HSE06 predicts that FrCsKLaI6 (F-43m) (remark: doubtful) has a hole effective mass mh* harmonically averaged over directions of 1.412 m₀.